At the PBEsol+D3(BJ) level, SnLi2MgS4 [I-42m, #121] shows a CBM effective mass of 0.31 m0.
At the optB88-vdW level, C2N4O4S3 [C2/c, #15] (P = 1.5 GPa) shows a CBM effective mass of 3.11 m0.
At the r2SCAN level, WV2O8 [P1, #1] (P1-ordered, unlike-pair fraction 75%) shows a CBM effective mass of 1.27 m0.
At the PBEsol level, K2CaMnV2O8 [P-3m1] shows a CBM effective mass of 1.73 m0.
According to optB88-vdW, Mo3WS6Se2 [Imm2, #44] (P = 0.5 GPa) has a CBM effective mass of 0.65 m0.
According to PBEsol+D3(BJ), CH4N2S [Pmc2_1, #26] has a CBM effective mass of 2.09 m0.
At the r²SCAN+D3(BJ) level, C18H8N4O2 [C2/m, #12] (+2% [100] uniaxial strain, lateral dimensions fixed) (remark: doubtful) shows a CBM effective mass of 1.47 m0.
At the LDA level, C6H6INO [P2_1, #4] (P = 0.5 GPa) (remark: doubtful) shows a CBM effective mass of 5.51 m0.